{"compound": "MnCoAs", "space_group": "P4/nmm", "method": "r2SCAN", "D_calc [g cm⁻³]": 7.57, "energy above the lowest-energy combination of other phases [meV per atom]": -34, "cohesive energy (E_coh) [eV/atom]": 3.94, "Fermi-level density of states [per eV per atom]": 0.47}
{"compound": "YCuAs2", "space_group": "P21/m", "method": "r2SCAN", "D_calc [g cm⁻³]": 6.69, "energy above the lowest-energy combination of other phases [meV per atom]": -22, "cohesive energy (E_coh) [eV/atom]": 4.37, "Fermi-level density of states [per eV per atom]": 0.18}
{"compound": "scheelite-type strontium molybdate", "method": "r2SCAN+rVV10", "D_calc [g cm⁻³]": 4.77, "energy above the lowest-energy combination of other phases [meV per atom]": -247, "cohesive energy (E_coh) [eV/atom]": 6.03, "measured": "density 4.701 g/cm³ (tetragonal, 298 K)"}
{"compound": "K3Cu3As2", "space_group": "R-3m", "method": "PBE", "D_calc [g cm⁻³]": 3.74, "energy above the lowest-energy combination of other phases [meV per atom]": -22, "cohesive energy (E_coh) [eV/atom]": 2.70}
{"compound": "B2 Mo1 O6", "space_group": "Pmn21, No. 31", "method": "r2SCAN", "D_calc [g cm⁻³]": 3.21, "energy above the lowest-energy combination of other phases [meV per atom]": 42, "cohesive energy (E_coh) [eV/atom]": 6.19}
{"compound": "Ir1 La1 Si1", "space_group": "P213, No. 198", "method": "r2SCAN", "D_calc [g cm⁻³]": 9.05, "energy above the lowest-energy combination of other phases [meV per atom]": -68, "cohesive energy (E_coh) [eV/atom]": 6.34, "Fermi-level density of states [per eV per atom]": 0.31}
{"compound": "NaMnF4", "space_group": "P21/c", "method": "r2SCAN+U", "D_calc [g cm⁻³]": 3.32, "energy above the lowest-energy combination of other phases [meV per atom]": -26}
{"compound": "Cl6 Th1 Tl2", "space_group": "P312, No. 149", "method": "r2SCAN+rVV10", "D_calc [g cm⁻³]": 4.77, "cohesive energy (E_coh) [eV/atom]": 3.99}